[r2SCAN+U] BaCoTe2O8 (C2/m): volume = 16.3 Å³ per atom
[r2SCAN meta-GGA] AgNiS2 (R-3m): volume = 17.8 Å³ per atom
[r2SCAN+rVV10] C11H15LaO10 (P-1): volume = 9.5 Å³ per atom
[r2SCAN meta-GGA] RbAu2Pb2 (C2/m): volume = 30.9 Å³ per atom
[r2SCAN meta-GGA] Mg4PtAu (R-3m): volume = 21.0 Å³ per atom
[r2SCAN meta-GGA] Y3Ni4Ga2 (C2/m): volume = 17.6 Å³ per atom
[r2SCAN meta-GGA] Dy3Rh4Ge13 (Pm-3n): volume = 17.9 Å³ per atom
[r2SCAN+rVV10] C16H11BrN2O3 (P-1): volume = 10.1 Å³ per atom
[r2SCAN+rVV10] AgPtCl6 (C2/c): volume = 23.9 Å³ per atom
[r2SCAN meta-GGA] BaSrZn2 (P4/mmm): volume = 31.6 Å³ per atom
[r2SCAN+rVV10] Rb2ScGaBr6 (R-3): volume = 33.5 Å³ per atom
[r2SCAN+U] NaMn(SO4)2 (P-1): volume = 12.2 Å³ per atom
[r2SCAN+U] NaLiMoF6 (C2/c): volume = 12.8 Å³ per atom
[r2SCAN meta-GGA] PuCm6O12 (R-3): volume = 15.2 Å³ per atom
[r2SCAN meta-GGA] SrMnRuGe2 (I-4m2): volume = 19.3 Å³ per atom
[r2SCAN meta-GGA] ScHf2Pd4Si4 (Immm): volume = 16.1 Å³ per atom